Relaxed structures from a DFT study of interstitial H at the Cd core of the 30° Shockley partial in CdTe (F-43m)

They can include metastable forms and reference structures, such as a clean host or a free molecule. Learned potentials proposed many of the starting structures, and made any amorphous part.

The defect in the dipole's cell (Cd288HTe288, net moment 1 μB), relaxed in r2SCAN:
577
Lattice="24.8616 -22.7179 1.0841 23.4425 22.7179 -1.3517 0 0 18.5481" pbc="T T T"
Cd 33.175 11.855 -0.661
Cd 30.547 8.041 -0.556
Te 30.516 10.872 -0.555
Cd 17.09 11.757 -0.551
Te 27.883 7.084 -0.472
Cd 22.486 8.001 -0.463
Te 22.475 10.845 -0.489
Cd 25.152 11.799 -0.491
Te 17.13 14.613 -0.532
Te 25.171 14.639 -0.452
Cd 19.818 15.556 -0.455
Cd 27.847 15.604 -0.496
Te 19.89 18.404 -0.352
Te 27.897 18.441 -0.399
Cd 22.58 19.372 -0.341
Cd 31.114 -3.334 0.067
Te 36.623 -4.184 0.157
Te 17.766 -8.044 0.348
Cd 36.605 -7.06 0.298
Cd 15.029 -3.279 0.337
Cd 12.41 -7.106 0.615
Cd 39.334 -3.384 0.625
Te 9.731 -8.044 0.746
Te 12.39 -4.301 0.699
Cd 7.131 -3.296 0.872
Te 47.642 -0.503 0.907
Te 7.247 -0.459 1.024
Te 39.63 -0.52 1.021
Cd 44.997 0.468 0.991
Cd 4.604 0.509 1.115
Te 4.879 3.338 1.343
Cd 7.593 4.265 1.358
Cd 39.959 4.369 1.352
Te 7.659 7.114 1.446
Te 39.928 7.176 1.424
Cd 37.242 0.757 1.523
Cd 10.372 8 1.546
Te 13.125 3.188 1.624
Te 37.254 3.512 1.625
Cd 34.538 8.119 1.621
Te 34.529 10.933 1.649
Cd 13.071 11.808 1.627
Te 15.764 7.051 1.722
Cd 15.78 4.193 1.772
Cd 31.935 4.286 1.825
Te 31.895 7.111 1.768
Cd 18.447 7.983 1.812
Cd 26.523 8.026 1.842
Te 18.446 10.836 1.775
Te 26.5 10.862 1.826
Cd 21.128 11.778 1.83
Cd 29.172 11.822 1.766
Te 29.178 14.655 1.815
Te 21.254 3.299 1.914
Te 29.301 3.293 1.933
Cd 23.924 4.238 1.94
Te 23.852 7.077 1.861
Te 21.159 14.625 1.864
Cd 23.841 15.581 1.874
Cd 26.586 19.399 1.932
Cd 13.647 0.343 2.043
Te 23.905 18.423 1.973
Te 26.863 -0.49 2.148
Te 34.855 -0.499 2.087
Cd 21.477 0.471 2.132
Cd 29.52 0.465 2.106
Te 18.829 -0.491 2.191
Cd 27.054 -3.323 2.348
Te 24.38 -4.256 2.363
Te 32.5 -4.254 2.41
Cd 35.197 -3.354 2.447
Cd 19.003 -3.315 2.431
Cd 24.411 -18.443 2.47
Te 24.48 -15.606 2.544
Cd 27.163 -14.654 2.511
Te 27.183 -11.811 2.525
Cd 29.869 -10.876 2.536
Te 21.785 -8.031 2.538
Te 29.857 -8.029 2.481
Cd 24.458 -7.091 2.474
Cd 32.546 -7.112 2.532
Te 21.732 -19.417 2.552
Cd 19.173 -14.626 2.638
Te 35.248 -11.855 2.61
Cd 21.824 -10.861 2.572
Te 37.946 -8.039 2.635
Te 16.365 -4.296 2.62
Te 19.148 -11.804 2.676
Cd 16.419 -7.113 2.674
Cd 13.772 -10.873 2.854
Te 13.753 -8.056 2.915
Cd 40.646 -7.148 2.862
Te 40.702 -4.286 2.953
Cd 43.415 -3.363 3.048
Cd 11.114 -3.291 3.044
Cd 8.406 -7.089 3.072
Te 8.438 -4.265 3.172
Te 11.187 -0.477 3.268
Te 43.61 -0.516 3.278
Cd 40.988 0.506 3.349
Cd 8.574 0.55 3.328
Te 3.306 -0.476 3.441
Cd 0.652 0.482 3.506
Te 41.187 3.319 3.663
Te 8.955 3.354 3.681
Cd 38.587 8.103 3.757
Cd 11.719 4.209 3.861
Cd 35.855 4.404 3.949
Te 11.704 7.065 3.889
Te 35.897 7.206 3.932
Cd 14.402 7.975 4.036
Te 14.408 10.843 3.961
Cd 33.176 11.863 3.973
Te 17.212 3.291 4.126
Te 19.817 7.073 4.144
Cd 30.536 8.056 4.085
Te 30.514 10.884 4.082
Cd 17.093 11.777 4.088
Cd 25.159 11.8 4.15
Te 17.125 14.634 4.103
Cd 27.853 15.606 4.143
Te 33.274 3.324 4.156
Cd 19.886 4.23 4.227
Cd 27.942 4.253 4.238
Te 27.877 7.086 4.162
Cd 22.497 8.007 4.181
Te 22.481 10.85 4.151
Te 25.177 14.64 4.188
Cd 19.817 15.565 4.182
Te 27.906 18.443 4.238
Te 25.285 3.296 4.27
Te 19.882 18.413 4.284
Cd 22.575 19.376 4.296
Te 30.854 -0.505 4.447
Cd 25.487 0.466 4.441
Cd 33.473 0.513 4.385
Te 14.915 -0.509 4.53
Te 22.832 -0.486 4.461
Cd 17.54 0.487 4.528
Te 20.358 -4.264 4.75
Te 28.421 -4.26 4.679
Cd 23.018 -3.316 4.675
Cd 31.104 -3.339 4.714
Te 25.726 -19.401 4.785
Cd 28.416 -18.438 4.755
Te 28.498 -15.596 4.828
Cd 25.835 -10.873 4.842
Te 25.809 -8.034 4.797
Cd 28.489 -7.103 4.793
Te 36.624 -4.197 4.814
Cd 20.429 -18.441 4.876
Cd 23.15 -14.653 4.866
Cd 31.195 -14.665 4.855
Te 23.155 -11.817 4.889
Te 31.219 -11.814 4.858
Cd 33.919 -10.903 4.932
Te 33.919 -8.037 4.861
Cd 20.431 -7.093 4.858
Cd 36.603 -7.076 4.939
Cd 15.029 -3.301 4.937
Te 20.471 -15.61 4.952
Cd 17.801 -10.871 5.003
Te 17.767 -8.049 4.989
Te 15.121 -11.798 5.164
Cd 12.419 -7.112 5.25
Te 12.4 -4.299 5.342
Cd 39.333 -3.371 5.274
Te 9.734 -8.036 5.381
Cd 7.141 -3.293 5.503
Te 47.593 -0.497 5.534
Cd 44.936 0.465 5.614
Te 7.297 -0.457 5.663
Te 39.602 -0.506 5.655
Cd 12.475 0.347 5.749
Cd 4.647 0.503 5.763
Te 4.895 3.335 5.984
Cd 7.613 4.258 6.013
Cd 39.948 4.361 6.002
Te 7.667 7.107 6.094
Te 39.923 7.17 6.066
Cd 37.217 0.757 6.234
Te 13.03 3.182 6.176
Cd 10.385 7.975 6.234
Te 37.24 3.513 6.259
Cd 34.53 8.127 6.254
Te 34.527 10.941 6.281
Cd 13.067 11.809 6.267
Cd 15.745 4.094 6.416
Te 15.737 6.983 6.362
Te 31.887 7.118 6.4
Te 18.435 10.817 6.408
Cd 29.174 11.818 6.412
Cd 31.914 4.295 6.464
Te 23.86 7.075 6.502
Cd 18.411 7.957 6.451
Cd 26.532 8.022 6.487
Te 26.503 10.859 6.466
Cd 21.117 11.768 6.467
Te 21.154 14.617 6.497
Te 29.177 14.651 6.455
Cd 23.835 15.577 6.509
Te 21.267 3.297 6.56
Te 29.284 3.294 6.563
Cd 23.936 4.237 6.589
Te 23.903 18.42 6.604
Cd 26.585 19.396 6.566
Te 34.828 -0.516 6.715
Cd 29.464 0.465 6.732
Te 18.864 -0.489 6.847
Te 26.819 -0.499 6.775
Cd 21.51 0.47 6.781
Te 24.371 -4.262 7.001
Cd 27.044 -3.329 6.987
Cd 24.397 -18.446 7.106
Cd 27.156 -14.656 7.145
Te 29.852 -8.033 7.118
Cd 24.452 -7.097 7.112
Te 32.491 -4.258 7.052
Cd 35.189 -3.369 7.107
Cd 18.991 -3.321 7.059
Te 21.716 -19.421 7.189
Te 24.472 -15.609 7.179
Te 27.178 -11.814 7.16
Cd 21.82 -10.864 7.211
Cd 29.864 -10.88 7.17
Te 21.779 -8.034 7.178
Cd 32.541 -7.115 7.168
Cd 19.167 -14.63 7.281
Te 35.251 -11.872 7.261
Te 19.144 -11.808 7.315
Te 37.946 -8.042 7.277
Cd 16.419 -7.096 7.307
Te 16.352 -4.283 7.256
Cd 13.772 -10.867 7.496
Cd 40.64 -7.135 7.502
Te 13.755 -8.051 7.556
Te 40.689 -4.275 7.602
Cd 8.405 -7.094 7.714
Cd 43.402 -3.357 7.686
Cd 11.092 -3.269 7.665
Te 8.428 -4.271 7.812
Te 43.576 -0.51 7.917
Cd 8.652 0.458 8.002
Cd 40.944 0.502 8.031
Te 3.292 -0.478 8.057
Te 11.267 -0.516 8.078
Cd 0.637 0.481 8.117
Te 8.947 3.294 8.333
Te 41.173 3.319 8.312
Cd 38.583 8.095 8.405
Cd 11.719 4.055 8.528
Te 11.715 6.96 8.546
Cd 35.831 4.418 8.582
Te 35.886 7.22 8.562
Te 14.402 10.83 8.595
Cd 33.176 11.853 8.615
Cd 14.383 7.961 8.66
Cd 30.546 8.041 8.738
Te 30.516 10.872 8.724
Cd 17.088 11.768 8.718
Te 17.125 14.625 8.73
Te 17.187 3.244 8.77
Te 33.25 3.331 8.78
Te 19.81 7.055 8.772
Te 27.883 7.079 8.806
Cd 22.488 7.999 8.814
Te 22.477 10.843 8.786
Cd 25.154 11.797 8.786
Te 25.172 14.637 8.824
Cd 19.815 15.564 8.814
Cd 27.849 15.603 8.781
Te 25.301 3.294 8.917
Cd 19.854 4.207 8.856
Cd 27.962 4.246 8.896
Te 19.885 18.411 8.91
Te 27.898 18.44 8.876
Cd 22.575 19.376 8.927
Te 14.816 -0.572 8.994
Cd 33.395 0.519 8.965
Te 22.846 -0.487 9.115
Te 30.788 -0.518 9.061
Cd 17.425 0.402 9.142
Cd 25.503 0.464 9.101
Te 28.409 -4.27 9.316
Cd 23.013 -3.319 9.313
Te 25.719 -19.403 9.417
Cd 28.41 -18.441 9.384
Te 25.803 -8.04 9.433
Cd 28.483 -7.111 9.431
Te 20.351 -4.26 9.385
Cd 31.093 -3.344 9.358
Cd 20.412 -18.447 9.515
Te 28.49 -15.599 9.461
Cd 23.145 -14.658 9.505
Cd 31.182 -14.66 9.487
Te 23.153 -11.822 9.526
Te 31.215 -11.812 9.493
Cd 25.832 -10.879 9.48
Te 33.917 -8.03 9.497
Cd 20.427 -7.089 9.498
Te 36.633 -4.202 9.454
Te 20.468 -15.614 9.591
Cd 17.797 -10.869 9.641
Cd 33.911 -10.889 9.56
Te 17.764 -8.046 9.623
Cd 36.605 -7.073 9.58
Cd 15.029 -3.28 9.612
Te 15.121 -11.803 9.801
Cd 12.411 -7.107 9.89
Cd 39.331 -3.301 9.921
Te 9.732 -8.046 10.02
Te 12.39 -4.302 9.974
Cd 7.132 -3.298 10.148
Te 47.611 -0.498 10.162
Cd 44.956 0.466 10.226
Te 7.248 -0.46 10.298
Te 39.503 -0.462 10.306
Cd 4.605 0.507 10.387
Te 4.881 3.336 10.617
Cd 7.595 4.264 10.633
Cd 39.897 4.339 10.653
Te 7.659 7.112 10.72
Te 39.922 7.157 10.707
Cd 10.372 7.998 10.821
Te 13.126 3.188 10.899
Te 37.204 3.512 10.854
Cd 34.537 8.115 10.905
Te 34.529 10.931 10.923
Cd 13.07 11.807 10.904
Cd 15.78 4.193 11.046
Te 15.764 7.051 10.997
Te 31.9 7.093 11.047
Te 18.445 10.838 11.042
Cd 29.173 11.82 11.048
Te 23.855 7.074 11.138
Cd 18.447 7.985 11.083
Cd 26.528 8.021 11.124
Te 26.502 10.859 11.103
Cd 21.127 11.782 11.101
Te 21.156 14.628 11.133
Te 29.178 14.653 11.092
Cd 23.838 15.584 11.145
Te 21.257 3.297 11.191
Te 29.316 3.289 11.217
Cd 23.929 4.235 11.222
Cd 31.966 4.261 11.15
Te 23.901 18.426 11.24
Cd 26.582 19.401 11.204
Te 34.689 -0.558 11.255
Cd 13.648 0.344 11.322
Cd 37.153 0.75 11.322
Te 26.848 -0.495 11.429
Cd 21.482 0.469 11.412
Cd 29.506 0.459 11.402
Te 18.832 -0.491 11.467
Te 24.372 -4.261 11.638
Cd 27.045 -3.327 11.625
Cd 24.393 -18.449 11.741
Te 32.47 -4.286 11.69
Cd 35.157 -3.351 11.713
Cd 19.004 -3.315 11.706
Te 21.714 -19.422 11.822
Te 24.472 -15.612 11.816
Cd 27.156 -14.662 11.785
Te 27.175 -11.821 11.799
Cd 21.818 -10.867 11.848
Cd 29.861 -10.891 11.811
Te 21.78 -8.036 11.813
Te 29.842 -8.046 11.756
Cd 24.453 -7.096 11.75
Cd 32.531 -7.135 11.81
Cd 19.159 -14.634 11.919
Te 35.248 -11.857 11.885
Te 37.948 -8.042 11.916
Cd 16.419 -7.113 11.95
Te 16.366 -4.296 11.895
Te 19.143 -11.811 11.951
Cd 13.771 -10.873 12.132
Cd 40.645 -7.141 12.129
Te 13.753 -8.056 12.19
Te 40.71 -4.285 12.214
Cd 8.407 -7.093 12.348
Cd 43.418 -3.354 12.319
Cd 11.114 -3.292 12.319
Te 8.438 -4.268 12.448
Te 11.186 -0.477 12.543
Te 43.626 -0.515 12.535
Cd 40.959 0.409 12.636
Cd 8.573 0.549 12.603
Te 3.297 -0.475 12.706
Cd 0.639 0.48 12.758
Te 41.162 3.261 12.931
Te 8.955 3.352 12.957
Cd 38.581 8.102 13.034
Cd 11.719 4.208 13.137
H 37.233 0.755 13.153
Cd 35.938 4.403 13.241
Te 11.703 7.064 13.164
Te 35.895 7.213 13.213
Te 14.408 10.842 13.237
Cd 14.4 7.974 13.31
Cd 33.179 11.857 13.251
Te 17.212 3.29 13.4
Te 33.343 3.275 13.431
Te 19.816 7.074 13.416
Te 27.886 7.08 13.44
Cd 30.55 8.044 13.366
Te 22.479 10.852 13.423
Te 30.519 10.875 13.359
Cd 17.094 11.772 13.357
Cd 25.156 11.803 13.422
Te 17.127 14.626 13.366
Cd 27.85 15.608 13.417
Cd 19.885 4.232 13.5
Cd 27.96 4.244 13.525
Cd 22.496 8.01 13.453
Te 25.173 14.643 13.46
Cd 19.816 15.564 13.454
Te 27.902 18.445 13.511
Cd 33.507 0.426 13.649
Te 25.298 3.295 13.551
Te 19.884 18.411 13.554
Cd 22.573 19.377 13.567
Te 22.841 -0.484 13.742
Te 30.846 -0.505 13.736
Cd 25.5 0.465 13.734
Te 14.914 -0.508 13.807
Cd 17.54 0.486 13.803
Cd 28.411 -18.44 14.026
Te 20.359 -4.263 14.025
Te 28.412 -4.267 13.954
Cd 23.019 -3.314 13.952
Cd 31.092 -3.334 13.989
Te 25.72 -19.403 14.052
Cd 20.381 -18.463 14.144
Te 28.497 -15.598 14.101
Cd 23.141 -14.663 14.14
Cd 31.194 -14.665 14.129
Te 31.221 -11.815 14.132
Cd 25.83 -10.879 14.116
Te 25.804 -8.039 14.071
Te 33.926 -8.036 14.134
Cd 20.432 -7.092 14.133
Cd 28.484 -7.107 14.068
Te 36.639 -4.172 14.069
Te 20.466 -15.627 14.224
Te 23.152 -11.825 14.163
Cd 33.92 -10.901 14.206
Cd 36.604 -7.046 14.209
Cd 15.028 -3.301 14.212
Cd 17.802 -10.87 14.278
Te 17.769 -8.048 14.264
Te 15.124 -11.796 14.439
Cd 12.418 -7.112 14.524
Cd 39.366 -3.367 14.548
Te 12.4 -4.298 14.618
Te 9.735 -8.04 14.657
Cd 7.137 -3.294 14.776
Te 47.611 -0.498 14.802
Te 7.288 -0.457 14.934
Cd 44.953 0.463 14.867
Te 39.776 -0.568 15.034
Cd 12.472 0.345 15.026
Cd 4.637 0.503 15.031
Cd 37.303 0.745 14.978
Te 4.892 3.335 15.255
Cd 7.61 4.259 15.286
Cd 39.937 4.353 15.252
Te 39.937 7.167 15.333
Te 7.665 7.108 15.369
Te 13.029 3.181 15.451
Cd 10.383 7.976 15.508
Cd 34.537 8.119 15.536
Cd 13.064 11.814 15.54
Te 37.267 3.49 15.564
Te 15.736 6.981 15.636
Te 34.53 10.935 15.562
Cd 15.743 4.093 15.69
Cd 31.972 4.258 15.71
Te 31.902 7.092 15.676
Cd 18.41 7.957 15.723
Te 18.434 10.816 15.681
Te 26.502 10.861 15.738
Cd 21.115 11.768 15.74
Cd 29.174 11.819 15.681
Te 29.176 14.652 15.727
Te 21.266 3.299 15.833
Te 29.319 3.294 15.845
Te 23.859 7.078 15.774
Cd 26.532 8.024 15.755
Te 21.152 14.617 15.771
Cd 23.833 15.579 15.783
Cd 26.582 19.398 15.84
Cd 23.936 4.24 15.859
Te 23.9 18.422 15.878
Te 34.95 -0.451 15.988
Cd 29.505 0.465 16.038
Te 18.865 -0.488 16.121
Te 26.85 -0.491 16.066
Cd 21.51 0.472 16.056
Te 24.377 -4.257 16.277
Te 32.51 -4.246 16.313
Cd 18.992 -3.32 16.333
Cd 27.05 -3.323 16.263
Cd 35.193 -3.284 16.333
Te 21.713 -19.422 16.449
Cd 24.391 -18.447 16.372
Cd 27.157 -14.654 16.418
Te 27.182 -11.811 16.434
Cd 29.867 -10.874 16.443
Te 29.86 -8.027 16.39
Cd 24.456 -7.092 16.387
Cd 32.548 -7.1 16.434
Te 24.475 -15.609 16.451
Cd 19.174 -14.629 16.55
Te 35.249 -11.872 16.537
Cd 21.824 -10.861 16.485
Te 21.783 -8.031 16.452
Te 37.944 -8.037 16.545
Te 16.353 -4.282 16.53
Te 19.15 -11.806 16.589
Cd 16.419 -7.095 16.581
Cd 13.772 -10.866 16.767
Te 13.755 -8.05 16.83
Cd 40.65 -7.17 16.778
Te 40.716 -4.318 16.873
Cd 11.089 -3.267 16.939
Cd 8.404 -7.094 16.986
Cd 43.414 -3.365 16.965
Te 8.426 -4.271 17.085
Te 43.681 -0.526 17.214
Te 3.293 -0.477 17.333
Cd 8.645 0.458 17.271
Cd 41.075 0.518 17.315
Te 11.26 -0.515 17.354
Cd 0.638 0.483 17.393
Te 8.944 3.294 17.606
Te 41.203 3.333 17.572
Cd 38.59 8.099 17.656
Cd 11.716 4.054 17.802
Cd 35.873 4.404 17.85
Te 11.714 6.96 17.82
Te 35.901 7.208 17.847
Cd 14.382 7.961 17.933
Te 14.401 10.829 17.867
Te 17.186 3.244 18.043
Te 19.808 7.057 18.046
Te 33.289 3.324 18.068
Cd 19.851 4.21 18.127
Te 25.301 3.297 18.186
Cd 27.962 4.252 18.15
Te 14.816 -0.571 18.264
Cd 33.519 0.509 18.256
Te 22.849 -0.484 18.389
Te 30.887 -0.498 18.356
Cd 17.423 0.402 18.415
Cd 25.505 0.468 18.373
Te 28.429 -4.256 18.589
Cd 23.016 -3.316 18.588
Te 25.717 -19.4 18.686
Cd 28.409 -18.439 18.655
Te 28.491 -15.596 18.735
Te 25.815 -8.03 18.707
Cd 28.495 -7.099 18.702
Te 20.354 -4.257 18.66
Cd 20.44 -18.439 18.786
Cd 23.158 -14.65 18.778
Cd 31.183 -14.655 18.761
Te 23.162 -11.814 18.8
Te 31.217 -11.806 18.767
Cd 25.84 -10.87 18.753
Cd 33.912 -10.881 18.834
Te 33.92 -8.021 18.768
Cd 20.43 -7.086 18.771
Te 20.481 -15.607 18.862
Cd 17.801 -10.866 18.912
Te 15.124 -11.799 19.072
